DFT results

When a (110) slab of ordered InP₀.₅Sb₀.₅ (space group Amm2, no. 38) (3.6 Å film) is calculated with LDA, the density of states within about 0.2 eV of the Fermi energy is 0.350 states/eV per atom.
We ran BLYP on a (101) slab of AlPt₂Co₃ (space group P4/mmm, no. 123) (10.4 Å film) and found that its density of states within about 0.2 eV of the Fermi energy is 1.296 states/eV per atom, its spin polarisation near the Fermi level is -58.67 % and its maximum local spin moment is 1.959 Bohr magnetons.
We ran r²SCAN on a (101) slab of InAu₄Sc₅ (space group P4/mmm, no. 123) (13.2 Å film) and found that its density of states within about 0.2 eV of the Fermi energy is 0.648 states/eV per atom.
We ran HSE06 on a (110) slab of Cu₃Ag₂ (space group P4/nmm, no. 129) (8.1 Å film) and found that its density of states within about 0.2 eV of the Fermi energy is 0.221 states/eV per atom.